First-principles data

According to PET-OMAD-S (machine-learned potential), YAl3Hf2N4 (Cm) (remark: doubtful: it includes the strain energy of another functional's geometry) has a ΔE_mix vs. R-3m Al2HfN2 and R-3m Y2HfN2 of 54.65 meV per atom.